Calculated properties

Q: What does DFT-r2SCAN give for an In atom (neighbours O at 2.07, 2.14, 2.20, 2.24, 2.40 and 2.51 Å; H at 2.13 Å; nearest metal In at 3.21 Å; 2.13 Å from the defect) at interstitial H (charge 0; as H on metal; nearest metals Zn at 1.7 Å, In at 2.1 Å, In at 2.7 Å, In at 3.1 Å and Ga at 3.3 Å) in amorphous form of InGaZnO4 (remark: a learned potential made the glass; the structure isn't a minimum in HSE06; this method's Ga and In couplings were 30 to 70% too small in two measured radicals; the isotropic part lacks core polarization; this form is never the stable one in HSE06)?
A: The isotropic part of the ¹¹⁵In hyperfine tensor is -181 MHz, the smallest-magnitude principal value of the ¹¹⁵In hyperfine tensor is -158 MHz, the principal ¹¹⁵In hyperfine coupling constant of intermediate magnitude is -190 MHz and the largest-magnitude principal value of the ¹¹⁵In hyperfine tensor is -195 MHz.

Q: What does DFT-r2SCAN give for an In atom (neighbours O at 2.11, 2.14, 2.21, 2.24, 2.31 and 2.40 Å; nearest metal Zn at 2.90 Å; 3.91 Å from the defect) at an O vacancy (charge +1; the missing O was bonded to 2 In and 2 Zn; nearest metals Zn at 2.0 Å, In at 2.1 Å, In at 2.3 Å, Zn at 2.4 Å and In at 3.2 Å) in amorphous InGaZnO_x (In/Ga/Zn molar ratio 1/1/2) (remark: not checked against measurements; a learned potential made the glass; this method's Ga and In couplings were 30 to 70% too small in two measured radicals; the isotropic part lacks core polarization; this form is never the stable one in HSE06)?
A: The isotropic part of the ¹¹⁵In hyperfine tensor is 110 MHz, the smallest-magnitude principal value of the ¹¹⁵In hyperfine tensor is 109 MHz, the principal ¹¹⁵In hyperfine coupling constant of intermediate magnitude is 109 MHz and the largest-magnitude principal value of the ¹¹⁵In hyperfine tensor is 112 MHz.

Q: What does HSE06 on r²SCAN geometries give for an In atom (neighbours O at 2.03, 2.12, 2.24 and 2.25 Å; nearest metal Ga at 3.11 Å; 1.9 Å from the defect) at an O vacancy (charge +1; the missing O was bonded to 1 In and 1 Ga; nearest metals Ga at 1.9 Å, In at 1.9 Å, Ga at 2.7 Å, Zn at 3.0 Å and Ga at 3.6 Å) in amorphous InGaZnO_x (In/Ga/Zn molar ratio 1/4/1) (remark: not checked against measurements; a learned potential made the glass; this method's Ga and In couplings were 30 to 70% too small in two measured radicals; the isotropic part lacks core polarization; this form is never the stable one in HSE06)?
A: The isotropic part of the ¹¹⁵In hyperfine tensor is 1822 MHz, the smallest-magnitude principal value of the ¹¹⁵In hyperfine tensor is 1758 MHz, the principal ¹¹⁵In hyperfine coupling constant of intermediate magnitude is 1759 MHz and the largest-magnitude principal value of the ¹¹⁵In hyperfine tensor is 1950 MHz.

Task: estimate the LAK on r²SCAN geometries result for an In atom (neighbours O at 2.06, 2.08, 2.17, 2.20 and 2.22 Å; nearest metal Zn at 2.91 Å; 3.12 Å from the defect) at interstitial H (charge 0; as H on metal; nearest metals Zn at 1.8 Å, Zn at 1.8 Å, In at 3.0 Å, In at 3.1 Å and Zn at 3.2 Å) in amorphous indium zinc oxide with an atomic In:Zn ratio of 1:2 (remark: a learned potential made the glass; the structure isn't a minimum in HSE06; the isotropic part lacks core polarization; this form is never the stable one in HSE06).
Answer: isotropic part of the ¹¹⁵In hyperfine tensor -21.7 MHz, smallest-magnitude principal value of the ¹¹⁵In hyperfine tensor -21.2 MHz, principal ¹¹⁵In hyperfine coupling constant of intermediate magnitude -21.6 MHz and largest-magnitude principal value of the ¹¹⁵In hyperfine tensor -22.4 MHz

Q: What does LAK on r²SCAN geometries give for an In atom (neighbours O at 2.09, 2.11, 2.11, 2.19 and 2.34 Å; nearest metal In at 3.05 Å; 2.17 Å from the defect) at an O vacancy (charge +1; the missing O was bonded to 2 In and 1 Ga; nearest metals Ga at 2.0 Å, In at 2.1 Å, In at 2.2 Å, Ga at 3.7 Å and In at 3.7 Å) in amorphous indium gallium oxide with an atomic In:Ga ratio of 1:1 (remark: not checked against measurements; a learned potential made the glass; the isotropic part lacks core polarization; this form is never the stable one in HSE06)?
A: The isotropic part of the ¹¹⁵In hyperfine tensor is 430 MHz, the smallest-magnitude principal value of the ¹¹⁵In hyperfine tensor is 408 MHz, the principal ¹¹⁵In hyperfine coupling constant of intermediate magnitude is 408 MHz and the largest-magnitude principal value of the ¹¹⁵In hyperfine tensor is 474 MHz.

Q: What does HSE06 on r²SCAN geometries give for an In atom (neighbours O at 2.08, 2.11, 2.20, 2.20 and 2.32 Å; nearest metal Zn at 3.14 Å; 2.27 Å from the defect) at an O vacancy (charge +1; the missing O was bonded to 2 In and 2 Zn; nearest metals Zn at 2.2 Å, In at 2.2 Å, In at 2.3 Å, Zn at 2.5 Å and Zn at 3.5 Å) in amorphous InGaZnO_x (In/Ga/Zn molar ratio 2/1/1) (remark: not checked against measurements; a learned potential made the glass; it may ionize in a larger cell; this method's Ga and In couplings were 30 to 70% too small in two measured radicals; the isotropic part lacks core polarization; this form is never the stable one in HSE06)?
A: The isotropic part of the ¹¹⁵In hyperfine tensor is 936 MHz, the smallest-magnitude principal value of the ¹¹⁵In hyperfine tensor is 906 MHz, the principal ¹¹⁵In hyperfine coupling constant of intermediate magnitude is 908 MHz and the largest-magnitude principal value of the ¹¹⁵In hyperfine tensor is 993 MHz.

Task: estimate the DFT-r2SCAN result for an In atom (neighbours O at 2.03, 2.09, 2.09 and 2.24 Å; nearest metal In at 3.15 Å; 2.23 Å from the defect) at an O vacancy (charge +1; the missing O was bonded to 3 In and 1 Zn; nearest metals In at 2.2 Å, In at 2.2 Å, Zn at 2.7 Å, In at 2.8 Å and Zn at 3.7 Å) in amorphous InGaZnO_x (In/Ga/Zn molar ratio 10/1/1) (remark: not checked against measurements; a learned potential made the glass; this method's Ga and In couplings were 30 to 70% too small in two measured radicals; the isotropic part lacks core polarization; this form is never the stable one in HSE06).
Answer: isotropic part of the ¹¹⁵In hyperfine tensor 267 MHz, smallest-magnitude principal value of the ¹¹⁵In hyperfine tensor 248 MHz, principal ¹¹⁵In hyperfine coupling constant of intermediate magnitude 249 MHz and largest-magnitude principal value of the ¹¹⁵In hyperfine tensor 305 MHz

Task: estimate the DFT-r2SCAN result for an In atom (neighbours O at 2.06, 2.08, 2.09, 2.12 and 2.17 Å; nearest metal Ga at 3.13 Å; 4.52 Å from the defect) at an O vacancy (charge +1; the missing O was bonded to 3 Ga; nearest metals Ga at 1.7 Å, Ga at 2.7 Å, Ga at 2.7 Å, Ga at 3.2 Å and Ga at 3.3 Å) in amorphous indium gallium oxide with an atomic In:Ga ratio of 1:5 (remark: not checked against measurements; a learned potential made the glass; this method's Ga and In couplings were 30 to 70% too small in two measured radicals; the isotropic part lacks core polarization; this form is never the stable one in HSE06).
Answer: isotropic part of the ¹¹⁵In hyperfine tensor 244 MHz, smallest-magnitude principal value of the ¹¹⁵In hyperfine tensor 239 MHz, principal ¹¹⁵In hyperfine coupling constant of intermediate magnitude 240 MHz and largest-magnitude principal value of the ¹¹⁵In hyperfine tensor 254 MHz

Q: What does LAK on r²SCAN geometries give for an In atom (neighbours O at 2.05, 2.06 and 2.11 Å; nearest metal In at 3.09 Å; 2.18 Å from the defect) at an O vacancy (charge +1; the missing O was bonded to 4 In; nearest metals In at 2.1 Å, In at 2.2 Å, In at 2.3 Å, In at 2.7 Å and Ga at 3.6 Å) in amorphous indium gallium oxide with an atomic In:Ga ratio of 2:1 (remark: not checked against measurements; a learned potential made the glass; the isotropic part lacks core polarization; this form is never the stable one in HSE06)?
A: The isotropic part of the ¹¹⁵In hyperfine tensor is 1087 MHz, the smallest-magnitude principal value of the ¹¹⁵In hyperfine tensor is 1024 MHz, the principal ¹¹⁵In hyperfine coupling constant of intermediate magnitude is 1029 MHz and the largest-magnitude principal value of the ¹¹⁵In hyperfine tensor is 1207 MHz.

Q: What does HSE06 on r²SCAN geometries give for an In atom (neighbours O at 2.08, 2.10, 2.11, 2.11 and 2.32 Å; nearest metal Ga at 3.02 Å; 2.17 Å from the defect) at an O vacancy (charge +1; the missing O was bonded to 4 In; nearest metals In at 2.2 Å, In at 2.3 Å, In at 2.3 Å, Ga at 3.3 Å and Ga at 3.6 Å) in amorphous indium gallium oxide with an atomic In:Ga ratio of 1:2 (remark: not checked against measurements; a learned potential made the glass; it may ionize in a larger cell; this method's Ga and In couplings were 30 to 70% too small in two measured radicals; the isotropic part lacks core polarization; this form is never the stable one in HSE06)?
A: The isotropic part of the ¹¹⁵In hyperfine tensor is 402 MHz, the smallest-magnitude principal value of the ¹¹⁵In hyperfine tensor is 394 MHz, the principal ¹¹⁵In hyperfine coupling constant of intermediate magnitude is 396 MHz and the largest-magnitude principal value of the ¹¹⁵In hyperfine tensor is 415 MHz.

Q: What does HSE06 on r²SCAN geometries give for an In atom (neighbours O at 2.10, 2.11, 2.12, 2.16 and 2.22 Å; nearest metal Ga at 3.08 Å; 2.45 Å from the defect) at an O vacancy (charge +1; the missing O was bonded to 2 In, 1 Ga and 1 Zn; nearest metals Ga at 1.8 Å, In at 2.3 Å, In at 2.4 Å, Zn at 2.5 Å and Ga at 3.2 Å) in amorphous InGaZnO_x (In/Ga/Zn molar ratio 2/1/3) (remark: not checked against measurements; a learned potential made the glass; it may ionize in a larger cell; this method's Ga and In couplings were 30 to 70% too small in two measured radicals; the isotropic part lacks core polarization; this form is never the stable one in HSE06)?
A: The isotropic part of the ¹¹⁵In hyperfine tensor is 311 MHz, the smallest-magnitude principal value of the ¹¹⁵In hyperfine tensor is 298 MHz, the principal ¹¹⁵In hyperfine coupling constant of intermediate magnitude is 299 MHz and the largest-magnitude principal value of the ¹¹⁵In hyperfine tensor is 334 MHz.

Task: estimate the LAK on r²SCAN geometries result for an In atom (neighbours O at 2.07, 2.08, 2.10, 2.18, 2.29 and 2.54 Å; nearest metal Zn at 3.06 Å; 4.94 Å from the defect) at an O vacancy (charge +1; the missing O was bonded to 1 In, 1 Ga and 2 Zn; nearest metals Ga at 1.8 Å, In at 2.3 Å, Zn at 2.3 Å, Zn at 2.5 Å and Zn at 3.4 Å) in amorphous InGaZnO_x (In/Ga/Zn molar ratio 4/1/1) (remark: not checked against measurements; a learned potential made the glass; it may ionize in a larger cell; the isotropic part lacks core polarization; this form is never the stable one in HSE06).
Answer: isotropic part of the ¹¹⁵In hyperfine tensor 139 MHz, smallest-magnitude principal value of the ¹¹⁵In hyperfine tensor 134 MHz, principal ¹¹⁵In hyperfine coupling constant of intermediate magnitude 135 MHz and largest-magnitude principal value of the ¹¹⁵In hyperfine tensor 149 MHz